First-principles data

- KScP<sub>2</sub>S<sub>7</sub> [C2, no. 5]: HSEsol formation energy -0.95 eV atom⁻¹
- PrRu₂Ga₂B [P4/mmm, No. 123]: GGA-PBE formation energy -0.59 eV atom⁻¹
- Co<sub>2</sub>Ni<sub>4</sub>B<sub>3</sub> [I4/mcm, no. 140]: r2SCAN meta-GGA incompressibility 273 GPa
- LaHgGa [P6<sub>3</sub>/mmc, no. 194]: GGA-PBEsol mean atomic volume 24.4 Å^3/atom